{"formula": "V4S9I4", "sg": "P4/nmm", "case": "bands: r2scan", "xc": "r2SCAN", "frontier d-band width W [eV]": 0.63, "maximum hopping amplitude t_max of the frontier d bands [eV]": 0.119, "dimensionality of the network of ions linked by large transfer integrals": 2, "spread of the on-site energies of the frontier d orbitals [eV]": 0.00}